Formula & System & Method & Remark & Result \\
\hline
amorphous InGaZnO$_4$ generated with a cooling rate of 3 K/ps & O atom (bonded to 1 Ga and 2 Zn; 3.61 Å from the defect) at an O vacancy (charge 0; the missing O was bonded to 3 In and 1 Zn; nearest metals In at 1.4 Å, In at 2.0 Å, In at 2.7 Å, Zn at 2.7 Å and Ga at 3.1 Å) & LAK on r2SCAN geometries & such values missed their lab check; a learned potential made the glass; it may ionize in a larger cell & ¹⁷O quadrupolar coupling constant C_Q 4.46 MHz \\
Cl-terminated α-cristobalite SiO$_2$(101) (4.9 Cl/nm²) & reaction Ru(tmm)(CO)3 → Ru(tmm)(CO)2* + CO (Ru(tmm)(CO)3 = tricarbonyl(trimethylenemethane)ruthenium), 1.63 nm² periodic slab model & ωB97M-V//r2SCAN+rVV10 & r2SCAN+rVV10 missed its lab check on barriers & activation barrier from the adsorbed state 1.66 eV; transition-state energy relative to the separated reactants 1.13 eV \\